Relaxed structures from a DFT study of RuCp2 adsorbed on graphite(0001)

They can include metastable forms and reference structures, such as a clean host or a free molecule. Learned potentials proposed many of the starting structures, and made any amorphous part.

A slab (C160H10Ru), relaxed in r2SCAN+rVV10 with the first 100 atoms held:
171
Lattice="12.2736 0 0 -6.1368 10.6293 0 0 0 28" pbc="T T F"
C 0 0 5
C 2.455 0 5
C 4.909 0 5
C 7.364 0 5
C 9.819 0 5
C 0 1.417 5
C 2.455 1.417 5
C 4.909 1.417 5
C 7.364 1.417 5
C 9.819 1.417 5
C -1.227 2.126 5
C 1.227 2.126 5
C 3.682 2.126 5
C 6.137 2.126 5
C 8.591 2.126 5
C -1.227 3.543 5
C 1.227 3.543 5
C 3.682 3.543 5
C 6.137 3.543 5
C 8.591 3.543 5
C -2.455 4.252 5
C 0 4.252 5
C 2.455 4.252 5
C 4.909 4.252 5
C 7.364 4.252 5
C -2.455 5.669 5
C 0 5.669 5
C 2.455 5.669 5
C 4.909 5.669 5
C 7.364 5.669 5
C -3.682 6.378 5
C -1.227 6.378 5
C 1.227 6.378 5
C 3.682 6.378 5
C 6.137 6.378 5
C -3.682 7.795 5
C -1.227 7.795 5
C 1.227 7.795 5
C 3.682 7.795 5
C 6.137 7.795 5
C -4.909 8.503 5
C -2.455 8.503 5
C 0 8.503 5
C 2.455 8.503 5
C 4.909 8.503 5
C -4.909 9.921 5
C -2.455 9.921 5
C 0 9.921 5
C 2.455 9.921 5
C 4.909 9.921 5
C 0 0 8.342
C 2.455 0 8.342
C 4.909 0 8.342
C 7.364 0 8.342
C 9.819 0 8.342
C 1.227 0.709 8.342
C 3.682 0.709 8.342
C 6.137 0.709 8.342
C 8.591 0.709 8.342
C 11.046 0.709 8.342
C -1.227 2.126 8.342
C 1.227 2.126 8.342
C 3.682 2.126 8.342
C 6.137 2.126 8.342
C 8.591 2.126 8.342
C 0 2.834 8.342
C 2.455 2.834 8.342
C 4.909 2.834 8.342
C 7.364 2.834 8.342
C 9.819 2.834 8.342
C -2.455 4.252 8.342
C 0 4.252 8.342
C 2.455 4.252 8.342
C 4.909 4.252 8.342
C 7.364 4.252 8.342
C -1.227 4.96 8.342
C 1.227 4.96 8.342
C 3.682 4.96 8.342
C 6.137 4.96 8.342
C 8.591 4.96 8.342
C -3.682 6.378 8.342
C -1.227 6.378 8.342
C 1.227 6.378 8.342
C 3.682 6.378 8.342
C 6.137 6.378 8.342
C -2.455 7.086 8.342
C 0 7.086 8.342
C 2.455 7.086 8.342
C 4.909 7.086 8.342
C 7.364 7.086 8.342
C -4.909 8.503 8.342
C -2.455 8.503 8.342
C 0 8.503 8.342
C 2.455 8.503 8.342
C 4.909 8.503 8.342
C -3.682 9.212 8.342
C -1.227 9.212 8.342
C 1.227 9.212 8.342
C 3.682 9.212 8.342
C 6.137 9.212 8.342
C 0.084 1.368 11.71
C 2.538 1.368 11.71
C 4.993 1.368 11.709
C 7.448 1.368 11.707
C 9.902 1.368 11.708
C -1.144 2.076 11.709
C 1.311 2.076 11.708
C 3.765 2.076 11.708
C 6.22 2.076 11.709
C 8.675 2.076 11.709
C -1.144 3.494 11.708
C 1.311 3.494 11.701
C 3.765 3.494 11.701
C 6.22 3.494 11.708
C 8.675 3.493 11.711
C -2.371 4.202 11.709
C 0.084 4.202 11.7
C 2.538 4.203 11.693
C 4.993 4.202 11.701
C 7.448 4.202 11.71
C -2.371 5.619 11.708
C 0.084 5.62 11.692
C 2.538 5.62 11.681
C 4.993 5.62 11.694
C 7.448 5.619 11.709
C -3.599 6.328 11.71
C -1.144 6.328 11.701
C 1.311 6.328 11.681
C 3.765 6.328 11.682
C 6.22 6.328 11.702
C -3.599 7.745 11.71
C -1.144 7.745 11.701
C 1.311 7.745 11.681
C 3.765 7.745 11.683
C 6.22 7.745 11.702
C -4.826 8.454 11.709
C -2.371 8.454 11.708
C 0.084 8.454 11.691
C 2.538 8.454 11.681
C 4.993 8.454 11.694
C -4.826 9.871 11.71
C -2.371 9.871 11.709
C 0.084 9.871 11.698
C 2.538 9.871 11.691
C 4.993 9.871 11.7
C -6.053 10.58 11.708
C -3.599 10.58 11.711
C -1.144 10.58 11.707
C 1.311 10.58 11.698
C 3.765 10.58 11.699
H 1.164 5.235 14.244
H 3.87 5.257 14.248
H 1.14 8.914 14.229
H 3.847 8.934 14.241
C 1.801 5.26 15.114
C 3.23 5.272 15.116
C 1.775 8.904 15.101
C 3.204 8.915 15.108
Ru 2.499 7.091 16.076
C 1.358 5.278 16.472
C 3.669 5.297 16.476
C 1.327 8.887 16.457
C 3.639 8.905 16.468
H 0.331 5.27 16.803
H 4.695 5.306 16.81
H 0.299 8.881 16.785
H 4.663 8.915 16.806
C 2.512 5.301 17.314
C 2.479 8.888 17.302
H 2.51 5.315 18.392
H 2.474 8.881 18.381

A slab (C160H10Ru), relaxed in r2SCAN+rVV10 with the first 100 atoms held:
171
Lattice="12.2736 0 0 -6.1368 10.6293 0 0 0 28" pbc="T T F"
C 0 0 5
C 2.455 0 5
C 4.909 0 5
C 7.364 0 5
C 9.819 0 5
C 0 1.417 5
C 2.455 1.417 5
C 4.909 1.417 5
C 7.364 1.417 5
C 9.819 1.417 5
C -1.227 2.126 5
C 1.227 2.126 5
C 3.682 2.126 5
C 6.137 2.126 5
C 8.591 2.126 5
C -1.227 3.543 5
C 1.227 3.543 5
C 3.682 3.543 5
C 6.137 3.543 5
C 8.591 3.543 5
C -2.455 4.252 5
C 0 4.252 5
C 2.455 4.252 5
C 4.909 4.252 5
C 7.364 4.252 5
C -2.455 5.669 5
C 0 5.669 5
C 2.455 5.669 5
C 4.909 5.669 5
C 7.364 5.669 5
C -3.682 6.378 5
C -1.227 6.378 5
C 1.227 6.378 5
C 3.682 6.378 5
C 6.137 6.378 5
C -3.682 7.795 5
C -1.227 7.795 5
C 1.227 7.795 5
C 3.682 7.795 5
C 6.137 7.795 5
C -4.909 8.503 5
C -2.455 8.503 5
C 0 8.503 5
C 2.455 8.503 5
C 4.909 8.503 5
C -4.909 9.921 5
C -2.455 9.921 5
C 0 9.921 5
C 2.455 9.921 5
C 4.909 9.921 5
C 0 0 8.342
C 2.455 0 8.342
C 4.909 0 8.342
C 7.364 0 8.342
C 9.819 0 8.342
C 1.227 0.709 8.342
C 3.682 0.709 8.342
C 6.137 0.709 8.342
C 8.591 0.709 8.342
C 11.046 0.709 8.342
C -1.227 2.126 8.342
C 1.227 2.126 8.342
C 3.682 2.126 8.342
C 6.137 2.126 8.342
C 8.591 2.126 8.342
C 0 2.834 8.342
C 2.455 2.834 8.342
C 4.909 2.834 8.342
C 7.364 2.834 8.342
C 9.819 2.834 8.342
C -2.455 4.252 8.342
C 0 4.252 8.342
C 2.455 4.252 8.342
C 4.909 4.252 8.342
C 7.364 4.252 8.342
C -1.227 4.96 8.342
C 1.227 4.96 8.342
C 3.682 4.96 8.342
C 6.137 4.96 8.342
C 8.591 4.96 8.342
C -3.682 6.378 8.342
C -1.227 6.378 8.342
C 1.227 6.378 8.342
C 3.682 6.378 8.342
C 6.137 6.378 8.342
C -2.455 7.086 8.342
C 0 7.086 8.342
C 2.455 7.086 8.342
C 4.909 7.086 8.342
C 7.364 7.086 8.342
C -4.909 8.503 8.342
C -2.455 8.503 8.342
C 0 8.503 8.342
C 2.455 8.503 8.342
C 4.909 8.503 8.342
C -3.682 9.212 8.342
C -1.227 9.212 8.342
C 1.227 9.212 8.342
C 3.682 9.212 8.342
C 6.137 9.212 8.342
C 0.114 1.36 11.705
C 2.569 1.36 11.702
C 5.024 1.36 11.702
C 7.478 1.36 11.704
C 9.933 1.36 11.707
C -1.113 2.068 11.707
C 1.341 2.069 11.705
C 3.796 2.069 11.706
C 6.251 2.069 11.704
C 8.706 2.068 11.706
C -1.113 3.486 11.704
C 1.342 3.486 11.707
C 3.796 3.486 11.709
C 6.251 3.486 11.706
C 8.706 3.486 11.703
C -2.34 4.194 11.7
C 0.114 4.194 11.703
C 2.569 4.195 11.708
C 5.024 4.195 11.708
C 7.478 4.194 11.701
C -2.341 5.612 11.69
C 0.114 5.612 11.696
C 2.569 5.612 11.708
C 5.024 5.612 11.707
C 7.478 5.612 11.693
C -3.568 6.321 11.683
C -1.113 6.321 11.687
C 1.342 6.321 11.701
C 3.796 6.32 11.708
C 6.251 6.321 11.7
C -3.568 7.738 11.681
C -1.113 7.738 11.684
C 1.341 7.738 11.697
C 3.796 7.738 11.707
C 6.251 7.738 11.697
C -4.795 8.446 11.685
C -2.341 8.446 11.685
C 0.114 8.446 11.686
C 2.569 8.446 11.704
C 5.024 8.446 11.704
C -4.796 9.863 11.689
C -2.341 9.863 11.691
C 0.114 9.863 11.688
C 2.569 9.863 11.704
C 5.023 9.863 11.705
C -6.023 10.572 11.7
C -3.568 10.572 11.693
C -1.113 10.572 11.693
C 1.342 10.572 11.699
C 3.796 10.572 11.707
H 8.242 6.702 14.276
H -0.356 6.779 14.272
H -4.056 9.405 14.275
H -0.415 9.484 14.303
C -4.027 7.34 15.146
C -0.386 7.407 15.149
C -4.041 8.769 15.146
C -0.415 8.836 15.166
Ru -2.22 8.076 16.122
C 8.26 6.899 16.504
C -0.393 6.95 16.502
C -4.039 9.21 16.505
C -0.44 9.261 16.529
H -0.369 5.921 16.823
H 8.268 5.873 16.837
H -4.053 10.236 16.837
H -0.462 10.283 16.874
C -4.022 8.054 17.344
C -0.427 8.095 17.356
H -4.019 8.054 18.423
H -0.435 8.082 18.434

A slab (C160H10Ru), relaxed in r2SCAN+rVV10 with the first 100 atoms held:
171
Lattice="12.2736 0 0 -6.1368 10.6293 0 0 0 28" pbc="T T F"
C 0 0 5
C 2.455 0 5
C 4.909 0 5
C 7.364 0 5
C 9.819 0 5
C 0 1.417 5
C 2.455 1.417 5
C 4.909 1.417 5
C 7.364 1.417 5
C 9.819 1.417 5
C -1.227 2.126 5
C 1.227 2.126 5
C 3.682 2.126 5
C 6.137 2.126 5
C 8.591 2.126 5
C -1.227 3.543 5
C 1.227 3.543 5
C 3.682 3.543 5
C 6.137 3.543 5
C 8.591 3.543 5
C -2.455 4.252 5
C 0 4.252 5
C 2.455 4.252 5
C 4.909 4.252 5
C 7.364 4.252 5
C -2.455 5.669 5
C 0 5.669 5
C 2.455 5.669 5
C 4.909 5.669 5
C 7.364 5.669 5
C -3.682 6.378 5
C -1.227 6.378 5
C 1.227 6.378 5
C 3.682 6.378 5
C 6.137 6.378 5
C -3.682 7.795 5
C -1.227 7.795 5
C 1.227 7.795 5
C 3.682 7.795 5
C 6.137 7.795 5
C -4.909 8.503 5
C -2.455 8.503 5
C 0 8.503 5
C 2.455 8.503 5
C 4.909 8.503 5
C -4.909 9.921 5
C -2.455 9.921 5
C 0 9.921 5
C 2.455 9.921 5
C 4.909 9.921 5
C 0 0 8.342
C 2.455 0 8.342
C 4.909 0 8.342
C 7.364 0 8.342
C 9.819 0 8.342
C 1.227 0.709 8.342
C 3.682 0.709 8.342
C 6.137 0.709 8.342
C 8.591 0.709 8.342
C 11.046 0.709 8.342
C -1.227 2.126 8.342
C 1.227 2.126 8.342
C 3.682 2.126 8.342
C 6.137 2.126 8.342
C 8.591 2.126 8.342
C 0 2.834 8.342
C 2.455 2.834 8.342
C 4.909 2.834 8.342
C 7.364 2.834 8.342
C 9.819 2.834 8.342
C -2.455 4.252 8.342
C 0 4.252 8.342
C 2.455 4.252 8.342
C 4.909 4.252 8.342
C 7.364 4.252 8.342
C -1.227 4.96 8.342
C 1.227 4.96 8.342
C 3.682 4.96 8.342
C 6.137 4.96 8.342
C 8.591 4.96 8.342
C -3.682 6.378 8.342
C -1.227 6.378 8.342
C 1.227 6.378 8.342
C 3.682 6.378 8.342
C 6.137 6.378 8.342
C -2.455 7.086 8.342
C 0 7.086 8.342
C 2.455 7.086 8.342
C 4.909 7.086 8.342
C 7.364 7.086 8.342
C -4.909 8.503 8.342
C -2.455 8.503 8.342
C 0 8.503 8.342
C 2.455 8.503 8.342
C 4.909 8.503 8.342
C -3.682 9.212 8.342
C -1.227 9.212 8.342
C 1.227 9.212 8.342
C 3.682 9.212 8.342
C 6.137 9.212 8.342
C 0.151 1.289 11.706
C 2.606 1.289 11.682
C 5.06 1.289 11.687
C 7.515 1.29 11.709
C 9.97 1.29 11.716
C -1.076 1.998 11.714
C 1.379 1.998 11.699
C 3.833 1.998 11.689
C 6.287 1.998 11.703
C 8.742 1.998 11.715
C -1.077 3.415 11.716
C 1.378 3.415 11.709
C 3.833 3.415 11.705
C 6.287 3.415 11.711
C 8.742 3.415 11.716
C -2.304 4.124 11.716
C 0.151 4.124 11.714
C 2.606 4.124 11.71
C 5.06 4.124 11.711
C 7.515 4.124 11.714
C -2.304 5.542 11.711
C 0.151 5.542 11.714
C 2.605 5.541 11.715
C 5.06 5.541 11.714
C 7.515 5.542 11.712
C 3.833 6.25 11.715
C -3.531 6.251 11.706
C -1.077 6.251 11.708
C 1.378 6.25 11.714
C 6.288 6.25 11.712
C -3.531 7.668 11.69
C -1.077 7.668 11.695
C 1.378 7.668 11.711
C 3.833 7.667 11.715
C 6.288 7.668 11.706
C -4.758 8.376 11.691
C -2.304 8.377 11.679
C 0.15 8.376 11.7
C 2.605 8.376 11.714
C 5.061 8.376 11.711
C -4.758 9.793 11.684
C -2.304 9.793 11.667
C 0.15 9.793 11.693
C 2.605 9.793 11.714
C 5.061 9.793 11.711
C -5.985 10.501 11.701
C -3.531 10.501 11.671
C -1.078 10.502 11.677
C 1.377 10.502 11.706
C 3.833 10.502 11.715
C 2.644 0.174 14.926
C 4.047 0.448 14.924
H 1.854 0.91 14.914
H 4.502 1.427 14.913
H -2.163 7.722 14.921
C -2.37 8.782 14.929
H -4.61 8.861 14.924
C -3.666 9.385 14.93
H -0.324 9.698 14.916
C -1.396 9.827 14.927
Ru -2.599 9.979 16.732
C 4.461 0.154 18.532
C 3.069 0.474 18.536
H 5.276 0.862 18.526
H 2.648 1.467 18.536
H -3.106 7.75 18.549
C -2.864 8.801 18.543
H -0.625 8.805 18.535
C -1.55 9.361 18.536
C -3.802 9.878 18.544
H -4.877 9.784 18.55
